Within r2SCAN meta-GGA, a phosphorus dopant on an oxygen site in geikielite (MgTiO3) (space group R-3) (16.7% P doping) is found to have an a of 5.320 Å, a length of lattice vector c of 15.44 Å, an avg. dopant–NN distance (4 neighbors) of 2.556 Å and a volumetric strain based on volume per atom of 19.88 %.
A chlorine dopant on a sulfur site (next to 3 Cd and 3 Mg) in ordered Mg0.5Cd0.25Zn0.25S (space group R-3m) (6.25% Cl doping) was studied in DFT (PBEsol), where its a equals 3.695 Å, its length of lattice vector c equals 36.15 Å, its avg. dopant–NN distance (6 neighbors) equals 2.764 Å and its volumetric strain based on volume per atom equals 1.109 %.